Computed values

crystal	case	theory	remark	Bader charge of Mo (ground state) [e]	Bader charge of Mo (with the core hole, counting its charge) [e]
Mo(110) (clean surface)	surface Mo atom (bonded to 10 Mo, and to Cl of the adsorbate; 0.1 Å above the adsorbate-free surface's top heavy atom; one of 3 alike) beside intact adsorbed SiHCl3, adsorbed at a surface density of 0.89 × 10¹⁴ per cm²	r²SCAN on r²SCAN+rVV10 geometries	at best metastable, as a reacted form is lower	0.04	-0.39